First-principles data

Crystal & Symmetry & Case & Functional & Result \\
\hline
ordered Ga$_{0.5}$Al$_{0.5}$As & P2$_{1}$/m & on the lattice of GaAlP2 & r²SCANh & theoretical smallest direct gap 0.882 eV \\
Br$_{4}$InK$_{2}$Na & P2/m & - & DFT-r2SCAN & energy of formation -1.69 eV/atom \\